At the r2SCAN+rVV10 level, one CO molecule in amorphous SiCN:H with a hydrogen content of 21 at.% (simulation cell Si$_{46}$N$_{32}$C$_{26}$H$_{28}$) (most favorable site in one cell, center to nearest glass atom 2.3 Å before insertion, shortest contact after insertion 2.40 Å for O–H) (remark: not checked against measurements; the glass is a bond-switching model; bonds of the glass change; for the intact gas, which may also react with the glass; counted from a lower form of the glass) shows a solution energy (from the free gas, negative if bound) of -0.34 eV and a zero-point correction to the solution energy of 0.03 eV.
At the DD-PBE0 on r2SCAN geometries level, an Mo atom dissolved interstitially in amorphous Al$_2$O$_3$ (defect charge +1, E$_F$ at mid-gap, mean over cells (lowest-energy site in each)) (remark: not checked against measurements; a learned potential made the glass; the glass settled further in some cells) shows a solution energy (against a free Mo atom) of -1.93 eV.
According to rev-vdW-DF2 on r2SCAN+rVV10 geometries, one Ne atom in a-Si$_2$N$_2$O (most favorable site in one cell, center to nearest glass atom 2.74 Å before insertion, shortest contact after insertion 2.76 Å for Ne–O) (remark: not checked against measurements; a learned potential made the glass) has a solution energy (from the free gas, negative if bound) of -0.05 eV.
At the r2SCAN+rVV10 on r2SCAN geometries level, an Cu atom dissolved interstitially in amorphous Al$_3$O$_3$N (defect charge -1, E$_F$ at mid-gap, mean over cells (lowest-energy site in each)) (remark: not checked against measurements; a learned potential made the glass) shows a solution energy (against bulk Cu) of 3.47 eV and a solution energy (against a free Cu atom) of -0.67 eV.
According to HSE06 on r2SCAN geometries, a single Ru impurity atom in amorphous BN with sp² bonding (defect charge -1, E$_F$ at mid-gap, mean over cells (lowest-energy site in each)) (remark: not checked against measurements; the glass is a bond-switching model; the glass settled further in some cells) has a solution energy (against a free Ru atom) of -2.71 eV.
According to r2SCAN+rVV10 on r2SCAN geometries, an Be atom dissolved interstitially in amorphous Al$_2$O$_3$ (defect charge +2, E$_F$ at mid-gap, mean over cells (lowest-energy site in each)) (remark: not checked against measurements; a learned potential made the glass; the glass settled further in some cells) has a solution energy (against bulk Be) of -2.05 eV and a solution energy (against a free Be atom) of -5.94 eV.
At the PBE0-D3(BJ) on r2SCAN+rVV10 geometries level, one Xe atom in phosphosilicate glass with one P to eight Si (modelled as Si32P4O74) (at one cell's lowest site, centred 3 Å from the nearest atom of the undisturbed glass, closest contact Xe to O 3.25 Å) (remark: not checked against measurements; the glass is a bond-switching model; bonds of the glass change; counted from a lower form of the glass) shows a solution energy (from the free gas, negative if bound) of -0.12 eV.
At the optB86b-vdW on r2SCAN geometries level, an Ag substitutional on N in dimolybdenum nitride (Mo₂N) (space group #141) (remark: not checked against measurements; the host's order may not be its lowest; the perfect host can distort, which makes this less sure) shows a solution energy (against bulk Ag and N2) of 7.60 eV.
At the optB86b-vdW on r2SCAN geometries level, gallium at the silicon position (Ga$_{\mathrm{Si}}$) in NiSi (space group Pnma) (Δμ$_i$ ≤ 0 and vacancy E$_f$ ≥ 0 as the only bounds on the rich limits, no limits from other compounds) (remark: not checked against measurements) shows a solution energy (Ni-rich, Ga from bulk Ga) of -0.82 eV and a solution energy (Si-rich, Ga from bulk Ga) of 0.16 eV.
According to PBE0-D3(BJ) on r2SCAN+rVV10 geometries, one Kr atom in organosilicate glass (SiCOH) with two methyl groups to three Si (modelled as Si27C18O45H54) (at one cell's lowest site, centred 3.06 Å from the nearest atom of the undisturbed glass, closest contact Kr to H 3.27 Å) (remark: not checked against measurements; the glass is a bond-switching model) has a solution energy (from the free gas, negative if bound) of -0.24 eV.
According to r2SCAN on r2SCAN+rVV10 geometries, one Kr atom in a-Si$_4$O$_5$N$_2$ (most favorable site in one cell, center to nearest glass atom 3.15 Å before insertion, shortest contact after insertion 3.20 Å for Kr–O) (remark: not checked against measurements; a learned potential made the glass) has a solution energy (from the free gas, negative if bound) of 0.00 eV.
According to r2SCAN meta-GGA, Cl bound to a monovacancy in Mo (space group Im$\bar{3}$m) (Cl coordinated by 9 Mo, vacancy formation energy included, Cl from HCl releasing H$_2$) (remark: not checked against measurements) has a solution energy (without zero-point energy) of 4.15 eV and a solution energy (with zero-point energy) of 4.14 eV.
At the PBE0-D3(BJ) on r2SCAN+rVV10 geometries level, one HCl molecule in a-SiO$_2$ after densification (most favorable site in one cell, center to nearest glass atom 2.73 Å before insertion, shortest contact after insertion 1.70 Å for H–O) (remark: not checked against measurements; the glass is a bond-switching model; for the intact gas, which may also react with the glass) shows a solution energy (from the free gas, negative if bound) of -0.03 eV.
According to PBEsol on r2SCAN geometries, Co on Ru's site in RuAl (space group Pm-3m) (rich limits set by the pure elements or spontaneous vacancies, ignoring other compounds) (remark: not checked against measurements) has a solution energy (Ru-rich, Co from bulk Co) of 0.09 eV and a solution energy (Al-rich, Co from bulk Co) of -1.16 eV.
According to PBEsol on r2SCAN geometries, Co on Nb's site in Nb4N3 (space group I4/mmm) (the lowest of the inequivalent sites, rich limits set by the pure elements or spontaneous vacancies, ignoring other compounds) (remark: not checked against measurements) has a solution energy (Nb-rich, Co from bulk Co) of 2.79 eV and a solution energy (N-rich, Co from bulk Co) of 0.75 eV.
At the r2SCAN+rVV10 level, one N2 molecule in amorphous Al2SiO5 (at one cell's lowest site, centred 2.48 Å from the nearest atom of the undisturbed glass, closest contact N to O 2.48 Å) (remark: not checked against measurements; a learned potential made the glass) shows a solution energy (from the free gas, negative if bound) of 0.76 eV and a zero-point correction to the solution energy of 0.06 eV.
According to RPBE on rescaled r2SCAN geometries, boron trapped by the cobalt vacancy in CoAl (space group Pm$\bar{3}$m) (B adjacent to 8 Al and 6 Co, including the cost of creating the vacancy, alpha-rhombohedral boron as B source, elemental reservoir for the removed Co) (remark: not checked against measurements; run without spin, though r2SCAN would give the crystal moments) has a solution energy (without zero-point energy) of 2.90 eV.
At the PBEsol on r2SCAN geometries level, copper at the molybdenum position (Cu$_{\mathrm{Mo}}$) in Mo$_2$C (space group Pbcn) (remark: not checked against measurements) shows a solution energy (against bulk Cu and bulk Mo) of 1.81 eV.
According to PBEsol on r2SCAN geometries, aluminum at the nitrogen position (Al$_{\mathrm{N}}$) in WN (space group Pm$\bar{3}$m) (Δμ$_i$ ≤ 0 and vacancy E$_f$ ≥ 0 as the only bounds on the rich limits, no limits from other compounds) (remark: not checked against measurements) has a solution energy (W-rich, Al from bulk Al) of 0.24 eV and a solution energy (N-rich, Al from bulk Al) of 1.34 eV.
According to PBEsol on r2SCAN geometries, cobalt at the carbon position (Co$_{\mathrm{C}}$) in TiC (space group Fm$\bar{3}$m) (remark: not checked against measurements) has a solution energy (against bulk Co and diamond) of 3.87 eV.
According to RPBE on rescaled r2SCAN geometries, carbon trapped by the rhodium vacancy in RhAl (space group Pm$\bar{3}$m) (C adjacent to 4 Al and 1 Rh, E$_f$(vacancy) included, reference states: C(diamond) for the solute, pure Rh for the removed atom) (remark: not checked against measurements) has a solution energy (without zero-point energy) of 4.66 eV.
According to PBE0-D3(BJ) on r2SCAN+rVV10 geometries, one CO2 molecule in amorphous SiCN:H with a hydrogen content of 39 at.% (simulation cell Si$_{36}$N$_{22}$C$_{28}$H$_{54}$) (most favorable site in one cell, center to nearest glass atom 2.13 Å before insertion, shortest contact after insertion 2.25 Å for C–H) (remark: not checked against measurements; the glass is a bond-switching model; for the intact gas, which may also react with the glass) has a solution energy (from the free gas, negative if bound) of -0.32 eV.
At the r2SCAN meta-GGA level, silver in an interstitial position (Ag$_{\mathrm{i}}$) in MoSi$_2$ (space group I4/mmm) (remark: not checked against measurements; may not be converged with the cell's size) shows a solution energy (against bulk Ag) of 6.69 eV.
According to r2SCAN on r2SCAN+rVV10 geometries, one He atom in a-Ga$_2$O$_3$ (most favorable site in one cell, center to nearest glass atom 2.44 Å before insertion, shortest contact after insertion 2.46 Å for He–Ga) (remark: not checked against measurements; a learned potential made the glass) has a solution energy (from the free gas, negative if bound) of 0.30 eV.
According to r2SCAN meta-GGA, P trapped at a vacancy in Rh (space group Fm-3m) (P next to 12 Rh, including the vacancy's formation, P taken from PH3 with release of H2) (remark: not checked against measurements) has a solution energy (without zero-point energy) of -0.31 eV.
According to PBEsol on r2SCAN geometries, iridium at the titanium position (Ir$_{\mathrm{Ti}}$) in TiAl$_3$ (space group I4/mmm) (remark: not checked against measurements) has a solution energy (against bulk Ir and bulk Ti) of 0.22 eV.
According to r2SCAN meta-GGA, an Ge atom dissolved interstitially in amorphous TaN (relaxed from the largest voids, site-averaged) (remark: not checked against measurements; a learned potential made the glass; the glass settled further at some sites) has a solution energy (against bulk Ge) of 1.39 eV.
At the r2SCAN meta-GGA level, oxygen trapped by the aluminum vacancy in Ru$_2$Al$_3$ (space group I4/mmm) (the lowest of the inequivalent Al sites, O next to 4 Al and 1 Ru, one Ru atom moved from its own site to a site of Al, including the vacancy's formation, O taken from O2 gas, removed Al referred to the pure element) (remark: not checked against measurements) shows a solution energy (without zero-point energy) of 0.91 eV and a solution energy (with zero-point energy) of 0.94 eV.
According to DD-PBE0 on r2SCAN geometries, an Cu atom dissolved interstitially in amorphous La$_2$Hf$_2$O$_7$ (defect charge +2, E$_F$ at mid-gap, mean over cells (lowest-energy site in each)) (remark: not checked against measurements; a learned potential made the glass) has a solution energy (against a free Cu atom) of -1.72 eV.
According to RPBE on r2SCAN geometries, an extra Li atom in amorphous Ta36Si14N50 (relaxed from the largest voids, mean over sites) (remark: not checked against measurements; a learned potential made the glass; the glass settled further at some sites) has a solution energy (against bulk Li) of -0.95 eV.
According to rev-vdW-DF2 on r2SCAN+rVV10 geometries, one H2O molecule in a-InGaZnO$_4$ (most favorable site in one cell, center to nearest glass atom 2.01 Å before insertion, shortest contact after insertion 1.46 Å for H–O) (remark: not checked against measurements; a learned potential made the glass; for the intact gas, which may also react with the glass) has a solution energy (from the free gas, negative if bound) of -0.10 eV.
At the r2SCAN meta-GGA level, platinum at the aluminum position (Pt$_{\mathrm{Al}}$) in CuAl$_2$ (space group I4/mcm) (remark: not checked against measurements) shows a solution energy (against bulk Pt and bulk Al) of -0.90 eV.